Computed values

According to r2SCAN-D4//ωB97X-D3(BJ), the gas-phase ion-pair formation e⁻ + LaEt3 → LaEt2⁺ + C2H5⁻ + e⁻ (remark: not checked against measurements) has a thermodynamic threshold energy at 0 K of 7.56 eV.
According to PBE0-D3(BJ)//ωB97X-D3(BJ), the gas-phase ion-pair formation e⁻ + ScCp2H → ScCpH⁺ + Cp⁻ + e⁻ (remark: not checked against measurements) has a thermodynamic threshold energy at 0 K of 8.45 eV.
According to ωB97M-V//ωB97X-D3(BJ), the gas-phase dissociative electron attachment e⁻ + SbH(tBu)2 → SbH(tBu) + tBu⁻ (remark: not checked against measurements) has a thermodynamic threshold energy at 0 K of 2.16 eV.
According to CCSD(T)//ωB97X-D3(BJ), the electron-induced dipolar dissociation of gaseous WOCl₄(AsH₃) into O⁻ and WCl₄(AsH₃)⁺ (remark: not checked against measurements; some of this molecule's thresholds have a large triples correction) has a thermodynamic threshold energy at 0 K of 12.26 eV.
According to B2GP-PLYP-D3(BJ)//ωB97X-D3(BJ), the gas-phase ion-pair formation e⁻ + LaCl3(PMe3) → LaCl3⁻ + PMe3⁺ + e⁻ (remark: not checked against measurements) has a thermodynamic threshold energy at 0 K of 7.65 eV.
According to CCSD(T)//ωB97X-D3(BJ), the gas-phase dissociative electron attachment e⁻ + AlCl2(StBu) → AlCl(StBu) + Cl⁻ (remark: not checked against measurements) has a thermodynamic threshold energy at 0 K of 1.48 eV.
According to CCSD(T)//ωB97X-D3(BJ), the gas-phase dissociative electron attachment e⁻ + SnCl2(NHMe2) → SnCl2⁻ + HNMe2 (remark: not checked against measurements) has a thermodynamic threshold energy at 0 K of -0.38 eV.
At the r2SCAN-D4//ωB97X-D3(BJ) level, the gas-phase dissociative ionization e⁻ + Ti(OMe)4(NHMe2) → Ti(OMe)4 + HNMe2⁺ + 2 e⁻ (remark: not checked against measurements) shows a thermodynamic threshold energy at 0 K of 8.54 eV.